Simulation summary

At the r2SCAN+rVV10 level, BiCsGeS4 (P21/c, #14) shows a ΔEf of -0.79 eV per atom. At the r2SCAN+rVV10 level, C2H8Li2N10O3 (P-1, #2) shows a ΔEf of -0.46 eV per atom. At the r2SCAN meta-GGA level, CrMoWTa (F-43m, #216) shows a ΔEf of 0.01 eV per atom. According to r2SCAN meta-GGA, Ni6MgSi4 (P-6m2, #187) has a ΔEf of -0.48 eV per atom. At the r2SCAN meta-GGA level, CaPt8P2 (C2/m) shows a ΔEf of -0.63 eV per atom. At the r2SCAN meta-GGA level, Zr2B (C2/m, #12) shows a ΔEf of -0.47 eV per atom. According to r2SCAN meta-GGA, Ru4CaGe6 (I-42m, #121) has a ΔEf of -0.33 eV per atom. According to r2SCAN meta-GGA, Cu4BaS4 (I4/m, #87) has a ΔEf of -0.76 eV per atom.